DFT results

formula; space group; case; functional; remark; result
ScZrRu2; Fm-3m; neutral Ru-on-Zr antisite, 32-atom cell; r2SCAN; doubtful: the average over energy may be far from the value at the Fermi level itself, and can even change the other way; density of states within about 0.4 eV of the Fermi level 0.480 states/eV per atom
Ba2ScN4; I4/mmm; -; PBEsol; -; density of states within about 0.4 eV of the Fermi level 0.985 states/eV per atom
SrCa6Mg2; P4/mmm; -; PBEsol; -; density of states within about 0.4 eV of the Fermi level 1.122 states/eV per atom
Rh4Ni; I4/mmm; neutral Ni vacancy, 25-atom cell; HSE03; -; density of states within about 0.4 eV of the Fermi level 1.034 states/eV per atom
Sc5Ir3; P6_3/mcm; neutral H_i defect, 32-atom supercell; r²SCAN+D3(BJ); -; density of states within about 0.4 eV of the Fermi level 0.713 states/eV per atom
Ag3Al5; P4mm; neutral Al_Ag defect (site 2 of 3), 32-atom supercell; PBEsol; -; density of states within about 0.4 eV of the Fermi level 0.334 states/eV per atom
Mg4IrZn; I4/mcm; Pt_Ir defect, sublattice concentration 1/8; TM; -; density of states within about 0.4 eV of the Fermi level 0.405 states/eV per atom
Ga6NAs4Sb; Cm; -; PBEsol; -; density of states within about 0.4 eV of the Fermi level 0.114 states/eV per atom
MnFe5Pd3Ni3; Cm; neutral Mn_Ni defect (site 2 of 3), 36-atom supercell; PBEsol; doubtful: the run may have ended in a false, metastable or unconverged electronic or spin state; "density of states within about 0.4 eV of the Fermi level 0.963 states/eV per atom; spin polarisation near the Fermi level -19.76 %; net spin moment of the cell 61.6 μB"
Mo2CrPtN; P4/mmm; neutral Mo_Pt defect, 30-atom supercell; SOGGA11; -; "density of states within about 0.4 eV of the Fermi level 0.915 states/eV per atom; spin polarisation near the Fermi level 2.31 %; net spin moment of the cell 5.782 μB; largest spin moment on one atom 1.731 μB"
Hf2TaMoSi2; Pmn21; -; HSE06; -; density of states within about 0.4 eV of the Fermi level 0.201 states/eV per atom
In3Te4; R-3m; -; rev-vdW-DF2; -; density of states within about 0.4 eV of the Fermi level 0.241 states/eV per atom
HfTi3Zr8N4; C2/m; -; r2SCAN; -; "density of states within about 0.4 eV of the Fermi level 0.634 states/eV per atom; energy of mixing from HfZr2N and TiZr2N in the Immm structure 7.109 meV/atom"
BaCuBi; P-6m2; -; optB88-vdW; -; density of states within about 0.4 eV of the Fermi level 0.246 states/eV per atom
Ca2Pt3PdSi4; C222; -; HSE12s; -; density of states within about 0.4 eV of the Fermi level 0.335 states/eV per atom
Ag3Cu2Al3; P3m1; neutral Al_Cu defect (next to 3 Ag and 9 Cu), 32-atom supercell; AM05; -; density of states within about 0.4 eV of the Fermi level 0.311 states/eV per atom